Simulation summary

At the DD-r²SCAN level, Ga on Si's site next to In on Si's site in diamond cubic Si (Fd-3m) (net spin 1 μB at charge -1 and 0 μB at charge -2) (remark: the pair isn't bound at some charges) shows a trap level Et − Ev (-2/-1) of 1.08 eV and a trap depth Ec − Et (-2/-1) of 0.07 eV.

According to DD-RSH-CAM, interstitial Pt in zinc-blende ZnS (F-43m) (remark: a lower state may be missing; spin-orbit coupling matters here, and is left out; less sure for a partly filled d or f shell; this method missed its lab check) has a trap level Et − Ev (0/+2) of 1.16 eV and a trap depth Ec − Et (0/+2) of 2.94 eV.

According to r²SCAN+rVV10 with HSE06 band edges, Rh at the As position (Rh_As) in α-As2Se3 (on the 4e site with 3 Se neighbours at a mean 2.42 Å) (remark: less sure for a partly filled d or f shell; a charge may not be stable) has a trap level Et − Ev (-3/-1) of 1.79 eV and a trap depth Ec − Et (-3/-1) of 0.21 eV.

At the DD-PBE0 on r²SCAN geometries level, a single interstitial Ni atom in a-GeS2 (mean over cells' lowest sites) (remark: not checked against measurements; a learned potential made the glass; the guest binds to a flaw of the glass in some cells) shows a trap level Et − Ev (+1/+2) of 0.47 eV, a trap level Et − Ev (0/+1) of 0.82 eV and a trap level Et − Ev (-1/0) of 1.78 eV.